DFT results

crystal  space group  lab value  method  result
α-KNO3  Pnma  shear modulus = 7.17 GPa, Young's modulus = 18.9 GPa  r²SCAN+rVV10  elastic shear modulus 10 GPa; modulus of elasticity 27 GPa
Co2FeRuS5  I-4  -  r²SCAN+rVV10  magnetic moment per atom 0.00 μB per atom